DFT results

indium manganese iron oxide (In2MnFeO6) in P-6m2 by MACE-MPA-0 (machine-learned potential) (remark: not the ground state) -> B_0 149 GPa
ZrSiC2 in R3m by PET-OMAD-S (machine-learned potential) (remark: doubtful: the cell is unstable against strain in DFT) -> B_0 160 GPa